| Crystal | Space group | Case | Theory | net spin moment [μB/atom] |
|---|---|---|---|---|
| MnCd | Pm-3m, cubic | - | revTPSS | 0.00 |
| Na2AgMnO3 | P4_2/mnm, tetragonal | - | PBE+U | 0.54 |
| TiBiSc2O6 | R3, rhombohedral | using the TiBiFe2O6 cell parameters | GGA-PBE | 0.09 |
| NiAs-type CrSb | - | - | r²SCAN+rVV10 | 1.54 |
| NaTiNCl | R3m, rhombohedral | - | revPBE | 0.25 |
| Mn2RuCoGe2 | P-6m2, hexagonal | - | r²SCAN | 1.28 |
| Heusler MnCo2Sb | Fm-3m, cubic | - | PBE+D2 | 1.50 |
| LuCrAsS | P4/nmm, tetragonal | - | GGA-PBEsol | 0.00 |
| SrCaRu2O6 | I-42m, tetragonal | at 12 gigapascals | GGA-PBE | 0.29 |
| VMoSe4 | P2_1/m, monoclinic | - | rev-vdW-DF2 | 0.09 |
| Cd3MnS4 | Pmm2, orthorhombic | - | r²SCAN | 0.00 |
| Li2Fe3NbO8 | Cc, monoclinic | - | PBE+U | 0.00 |
| LiMnRhO4 | Imma, orthorhombic | uniaxial strain ε = +2% along [100] | PBE+U | 0.43 |
| LiFe6Ga4 | R-3m, rhombohedral | (0001) in-plane biaxial strain of -1.5% | GGA-PBEsol | 1.02 |
| FePt2Ni | P4/mmm | - | GGA-PBEsol | 1.16 |
| FePdNiPt | P4/mmm | +1.2% biaxial strain in the (001) plane | r²SCAN | 1.20 |